transition-state theory on PBE0-D3(BJ) on r²SCAN+rVV10 geometries run on non-crystalline Ga2O3, one Ar atom (remark: not checked against measurements; a learned potential made the glass; uncertain by an order of magnitude or more; a real film may be far more permeable; in some cells a lower path may be missing, or the top is approximate, as no saddle converged, or one of the path's saddles is unconfirmed, so the barrier may be too low, or what the saddle joins is unconfirmed) finished: median log10 gas permeability over 5 cells (mol·m⁻¹·s⁻¹·Pa⁻¹, dilute limit, 25 °C) = -86.3, median log10 gas permeability over 5 cells (mol·m⁻¹·s⁻¹·Pa⁻¹, dilute limit, 200 °C) = -59.7, median log10 gas permeability over 5 cells (mol·m⁻¹·s⁻¹·Pa⁻¹, dilute limit, 400 °C) = -46.2
transition-state theory on PBE0-D3(BJ) on r²SCAN+rVV10 geometries run on non-crystalline ZrSiO4, one H2 molecule (remark: not checked against measurements; a learned potential made the glass; uncertain by an order of magnitude or more; a real film may be far more permeable) finished: median log10 gas permeability over 5 cells (mol·m⁻¹·s⁻¹·Pa⁻¹, dilute limit, 25 °C) = -29.9, median log10 gas permeability over 5 cells (mol·m⁻¹·s⁻¹·Pa⁻¹, dilute limit, 200 °C) = -23.7, median log10 gas permeability over 5 cells (mol·m⁻¹·s⁻¹·Pa⁻¹, dilute limit, 400 °C) = -20.6, median log10 gas permeability over 5 cells (mol·m⁻¹·s⁻¹·Pa⁻¹, dilute limit, 900 °C) = -17.3
transition-state theory on r²SCAN+rVV10 run on non-crystalline MgAl2O4, one H2O molecule (remark: not checked against measurements; a learned potential made the glass; for the intact gas, which may also react with the glass; may be too low, as a cell with no path isn't counted; uncertain by an order of magnitude or more; a real film may be far more permeable; in some cells the gas reacts beyond the saddle) finished: median log10 gas permeability over 2 cells (mol·m⁻¹·s⁻¹·Pa⁻¹, dilute limit, 25 °C) = -54.4, median log10 gas permeability over 2 cells (mol·m⁻¹·s⁻¹·Pa⁻¹, dilute limit, 200 °C) = -40.4, median log10 gas permeability over 2 cells (mol·m⁻¹·s⁻¹·Pa⁻¹, dilute limit, 400 °C) = -33.3
transition-state theory on r²SCAN+rVV10 run on non-crystalline GeS2, one Cl2 molecule (remark: not checked against measurements; a learned potential made the glass; for the intact gas, which may also react with the glass; uncertain by an order of magnitude or more; a real film may be far more permeable; in some cells the gas reacts beyond the saddle, or the barrier is only a lower bound for its path, or one of the path's saddles is unconfirmed, so the barrier may be too low) finished: median log10 gas permeability over 5 cells (mol·m⁻¹·s⁻¹·Pa⁻¹, dilute limit, 200 °C) = -22.6, median log10 gas permeability over 5 cells (mol·m⁻¹·s⁻¹·Pa⁻¹, dilute limit, 400 °C) = -20.5
transition-state theory on r²SCAN+rVV10 run on amorphous GeSe2, one NH3 molecule, at one cell's bottleneck, in a ring of 10 Ge and 10 Se atoms, centred 2.37 Å from the nearest atom of the undisturbed glass, closest contact N to Se 2.65 Å (remark: not checked against measurements; a learned potential made the glass; may hold only below about 10^2 Pa; the top is approximate, as no saddle converged; uncertain by an order of magnitude or more; a real film may be far more permeable) finished: common logarithm of that cell's permeation coefficient in mol/(m s Pa) for a dilute gas at 25 °C = -16.4
transition-state theory on r²SCAN+rVV10 run on normal-density amorphous SiO2 generated by bond switching, one HF molecule, at one cell's bottleneck, in a ring of 8 Si and 8 O atoms, centred 2.02 Å from the nearest atom of the undisturbed glass, closest contact H to O 1.50 Å (remark: not checked against measurements; the glass is a bond-switching model; uncertain by an order of magnitude or more; a real film may be far more permeable) finished: common logarithm of that cell's permeation coefficient in mol/(m s Pa) for a dilute gas at 200 °C = -18.1, common logarithm of that cell's permeation coefficient in mol/(m s Pa) for a dilute gas at 400 °C = -17.2, common logarithm of that cell's permeation coefficient in mol/(m s Pa) for a dilute gas at 900 °C = -16.2
transition-state theory on r²SCAN+rVV10 run on non-crystalline Y2Si2O7, one Kr atom, at one cell's bottleneck, in a ring of 2 Y, 5 Si and 7 O atoms, centred 1.41 Å from the nearest atom of the undisturbed glass, closest contact Kr to O 2.57 Å (remark: not checked against measurements; a learned potential made the glass; bonds of the glass change; a lower path may be missing; uncertain by an order of magnitude or more; a real film may be far more permeable) finished: common logarithm of that cell's permeation coefficient in mol/(m s Pa) for a dilute gas at 25 °C = -81.7, common logarithm of that cell's permeation coefficient in mol/(m s Pa) for a dilute gas at 200 °C = -56.8, common logarithm of that cell's permeation coefficient in mol/(m s Pa) for a dilute gas at 400 °C = -44.2, common logarithm of that cell's permeation coefficient in mol/(m s Pa) for a dilute gas at 900 °C = -31.4
transition-state theory on r²SCAN+rVV10 run on non-crystalline SnO2, one H2 molecule, at one cell's bottleneck, in a ring of 4 Sn and 4 O atoms, centred 1.6 Å from the nearest atom of the undisturbed glass, closest contact H to O 1.79 Å (remark: not checked against measurements; a learned potential made the glass; for the intact gas, which may also react with the glass; uncertain by an order of magnitude or more; a real film may be far more permeable) finished: common logarithm of that cell's permeation coefficient in mol/(m s Pa) for a dilute gas at 25 °C = -66.7, common logarithm of that cell's permeation coefficient in mol/(m s Pa) for a dilute gas at 200 °C = -47.0, common logarithm of that cell's permeation coefficient in mol/(m s Pa) for a dilute gas at 400 °C = -37.0